Computed values

hafnium diselenide (HfSe2) (P21/c), +2% biaxial strain in the (100) plane, other dimensions held
functional: DFT-PBE
lowest optical phonon at the zone centre (negative if imaginary): 45.10 cm⁻¹

PbGe7 (Pmm2)
functional: PET-OMat-S (machine-learned potential)
lowest optical phonon at the zone centre (negative if imaginary): 39.39 cm⁻¹